DFT results

formula, symmetry, system, method, ionization potential [eV]
InGaNAs, Cm, "(010) surface, 7.4 Å film", DFT-PBEsol, 4.57
silver aluminium oxide, -, "slab model of the (100) surface, about 11 Å thick, with Au for the outermost Ag", DFT-PBEsol, 6.08
InBP2(11-20) surface, P3m1, 3.6 Å film, PBEsol+D3, 5.11
Cs2SnBr4I2(100) surface, I4/mmm, 15.9 Å film, DFT (r2SCAN), 6.57
Sr2Sn, -, "slab model of the (001) surface, about 10 Å thick, with Ca for the outermost Sr", hybrid DFT (HSE06), 2.97
sodium trifluorocuprate(001) surface, Pnma, 10.7 Å film, DFT (r2SCAN), 6.51
MgCd4Se2Te3, R3m, "(11-20) surface, 6.7 Å film", hybrid DFT (HSE06), 5.98
antifluorite rubidium(I) oxide(110) surface, -, 14.2 Å film, DFT (r2SCAN), 2.17